DFT results

Calculations on a scandium substitutional in Si (charge 0, spin 1/2, about Cs symmetry, nucleus: Sc with 4 Si at 2.61 to 2.67 Å, part of the defect, 2.67 Å from the atom with the most spin) with PBEsol on HSE06 geometries (remark: not checked against measurements; sensitive to the k-mesh) yield a quadrupole coupling eQVzz/h of ⁴⁵Sc of -0.23 MHz.